Task: estimate the r2SCAN result for GeC7 (#8).
Answer: formation energy per atom 0.69 eV atom⁻¹

Q: What does TM give for IrCo2Al4 (#166) (remark: doubtful: it includes the strain energy of another functional's geometry)?
A: The formation energy per atom is -0.54 eV atom⁻¹.

Task: estimate the r2SCAN+rVV10 result for FeAlGe (#129).
Answer: formation energy per atom -0.08 eV atom⁻¹

Task: estimate the r2SCAN+rVV10 result for Sn4Se3SC4N4F4 (#6).
Answer: formation energy per atom -0.62 eV atom⁻¹

Q: What does PBEsol give for Na3AsS4 (#31)?
A: The formation energy per atom is -0.71 eV atom⁻¹.

Q: What does PBEsol give for SrCa3Ge2 (#26)?
A: The formation energy per atom is -0.63 eV atom⁻¹.

Q: What does PBEsol give for HfZrTaTiO8 (#3)?
A: The formation energy per atom is -3.24 eV atom⁻¹.

Q: What does BEEF-vdW give for Hf2Zr4GaSb2 (#38)?
A: The formation energy per atom is -0.59 eV atom⁻¹.

Task: estimate the SG4 result for ZrCu2Ga (#194) (remark: doubtful: it includes the strain energy of another functional's geometry).
Answer: formation energy per atom -0.37 eV atom⁻¹

Task: estimate the r2SCAN result for HfTiV2Se8 (C2/m) (remark: doubtful: it includes the strain energy of another functional's geometry).
Answer: formation energy per atom -1.10 eV atom⁻¹

Task: estimate the LDA result for Nb2Ti3C5 (#12) (remark: doubtful: it includes the strain energy of another functional's geometry).
Answer: formation energy per atom -0.83 eV atom⁻¹

In the lab, SiO2 (low quartz (α-quartz), P3121) shows a formation enthalpy of -910.9 kJ/mol (298 K).
Task: estimate the SCAN result for keatite (SiO2) (#96) (remark: doubtful: it includes the strain energy of another functional's geometry).
Answer: formation energy per atom -3.08 eV atom⁻¹

Task: estimate the rev-vdW-DF2 result for a 2D sheet of SrGe2I6 (#12) (1 layer thick).
Answer: formation energy per atom -1.02 eV atom⁻¹

Q: What does r2SCAN+SOC give for Sc5RuAu4 (#123) (remark: doubtful: it includes the strain energy of another functional's geometry)?
A: The formation energy per atom is -0.87 eV atom⁻¹.

Task: estimate the PET-MAD-S 1.6 (machine-learned potential) result for Sn4Ge6SiC (#8).
Answer: formation energy per atom 0.25 eV atom⁻¹

Task: estimate the r2SCAN+rVV10 result for YCu3Ga2 (P63/mmc).
Answer: formation energy per atom -0.38 eV atom⁻¹

Q: What does r2SCAN give for PtPd4Se8 (#166)?
A: The formation energy per atom is -0.28 eV atom⁻¹.

Task: estimate the MACE-MPA-0 (machine-learned potential) result for Hg8SeS3Te4 (#5).
Answer: formation energy per atom -0.16 eV atom⁻¹

Task: estimate the HSE06 result for In3GaP4 (#221).
Answer: formation energy per atom 0.02 eV atom⁻¹

Task: estimate the PET-OMat-S (machine-learned potential) result for Cu3SnSb (#11).
Answer: formation energy per atom 0.05 eV atom⁻¹

Task: estimate the HSE06 result for Cu2RhSe4 (#10) (remark: doubtful: it includes the strain energy of another functional's geometry).
Answer: formation energy per atom -0.35 eV atom⁻¹

Task: estimate the PBEsol result for Cd3ZnS3Te (Cm).
Answer: formation energy per atom -0.56 eV atom⁻¹

Task: estimate the vdW-DF3-opt2 result for MgZnIn4Si2N8 (#38) (remark: doubtful: it includes the strain energy of another functional's geometry).
Answer: formation energy per atom -0.53 eV atom⁻¹

Task: estimate the r2SCAN+rVV10 result for TiFe2Al5 (#139) (remark: doubtful: it includes the strain energy of another functional's geometry).
Answer: formation energy per atom -0.33 eV atom⁻¹

Task: estimate the SevenNet-l3i5 (machine-learned potential) result for LaNi2BiAs (P4/nmm).
Answer: formation energy per atom -0.64 eV atom⁻¹

Task: estimate the r2SCAN result for Zr4Se3S (#5).
Answer: formation energy per atom -1.61 eV atom⁻¹

Task: estimate the r2SCAN+rVV10 result for NbWO4 (I41md).
Answer: formation energy per atom -2.46 eV atom⁻¹

Q: What does r2SCAN+rVV10+SOC give for a 2D sheet of TiSn3S2Se6 (#8) (1 layer thick) (remark: doubtful: it includes the strain energy of another functional's geometry)?
A: The formation energy per atom is -0.60 eV atom⁻¹.

Task: estimate the HSE06 result for Au4Ag3In2 (#12) (remark: doubtful: it includes the strain energy of another functional's geometry).
Answer: formation energy per atom -0.14 eV atom⁻¹

Task: estimate the HSE06 result for VMoSn3Te10 (#8) (remark: doubtful: it includes the strain energy of another functional's geometry).
Answer: formation energy per atom -0.16 eV atom⁻¹

Q: What does SevenNet-0 (machine-learned potential) give for Te2SeSO8 (Cm)?
A: The formation energy per atom is -1.02 eV atom⁻¹.

Q: What does r2SCAN+SOC give for La12AgAu2Zn6Al3 (#5) (remark: doubtful: it includes the strain energy of another functional's geometry)?
A: The formation energy per atom is -0.43 eV atom⁻¹.